At the vdW-DF-cx level, the (110) face of Sr2InSn (Fm-3m, cubic) (8.5 Å film) shows a workfunction of 3.4 eV.
According to DFT-r2SCAN, the (001) face of BaIn4Ge2 (P42/mnm, tetragonal) (8.9 Å film) has a workfunction of 3.8 eV.
At the DFT-PBEsol level, a (110) film of GdHg (about 13 Å thick) shows a workfunction of 3.5 eV.
According to DFT-r2SCAN, the (101) face of Sc3Au2Cu (P4/mmm, tetragonal) (6.3 Å film) has a workfunction of 3.4 eV.
At the DFT-r2SCAN level, the (11-20) face of Au2Sb (P63/mmc, hexagonal) (4.2 Å film) (remark: doubtful) shows a workfunction of 4.8 eV.
At the DFT-PBEsol level, the (100) surface of V2MnPd8 (C2/m) (13.2 Å film) (remark: doubtful) shows a workfunction of 4.2 eV.
According to mBEEF, the (110) face of MgZrPd2 (Fm-3m, cubic) (11.4 Å film) has a workfunction of 4.0 eV.
According to optB88-vdW, a thin (010)-oriented layer of Sc3Sb2Te (about 12 Å thick ({110} on the underlying cubic axes), with As for the outermost Sb) has a workfunction of 4.0 eV.
At the DFT-r2SCAN level, the (100) face of Hf3CoGe2 (Pnma, orthorhombic) (10.5 Å film) shows a workfunction of 4.2 eV.
According to DFT-HSE06, Al substituting for Pt (next to 6 Se) in a sheet of Pt2SSe3 (1 in 12) (remark: doubtful) has a workfunction of 6.4 eV.
According to DFT (LDA), the (110) face of BaGa2Al4 (Cmmm, orthorhombic) (8.6 Å film) has a workfunction of 4.1 eV.
According to DFT-r2SCAN, a thin (010)-oriented layer of SrMg5In6 (about 7 Å thick ({110} on the underlying tetragonal axes)) has a workfunction of 3.9 eV.
According to TM, the (110) face of RuCuGa2 (P4/mmm, tetragonal) (4.4 Å film) has a workfunction of 4.7 eV.
According to DFT-r2SCAN, the (100) surface of Y8RuCu2 (C2/m) (8.1 Å film) has a workfunction of 3.0 eV.
According to DFT-PBEsol, the (11-20) surface of FeCo7 (P-6m2) (3.7 Å film) has a workfunction of 4.5 eV.
According to SG4, the (001) face of Pd8Al (I4/mmm, tetragonal) (5.8 Å film) has a workfunction of 4.9 eV.